First-principles data

At the optB88-vdW level, a neutral platinum monovacancy (10-fold site) in Pt5InBi in #123 (28-atom simulation cell) shows an average DOS within approximately ±0.4 eV of the Fermi level of 0.419 states/eV per atom.